## amorphous SiO2 with 4.1 OH per nm², band of the Si-O stretch of O bonded to Ru and Si (the lower in wavenumber of 2 such; one mode per cell) at the reacting site after the step O-H* + O-Ru(EtCp)* → (O)2Ru* + EtCpH (earlier: Ru(EtCp)(dmpd) binds at O-H and loses dmpd as Hdmpd; dmpd = 2,4-dimethylpentadienyl), 1.5 nm² cell
DFT (PBEsol) results
remark: such values missed their lab check in r2SCAN+rVV10; one small patch, and a learned potential made the glass; the product may have lower forms
harmonic vibrational wavenumber ν̃: 918 cm^-1